Calculated properties

* NaLa(CO3)2 (space group Pmc21): r²SCAN mean force-constant self-term for Na 55 N/m, mean force-constant self-term for La 188 N/m, mean force-constant self-term for C 896 N/m, mean force-constant self-term for O 386 N/m